| compound | symmetry | functional | atomic volume [Å^3/atom] |
|---|---|---|---|
| BaMnNiAs2 | I-4m2 | DFT-r2SCAN | 21.4 |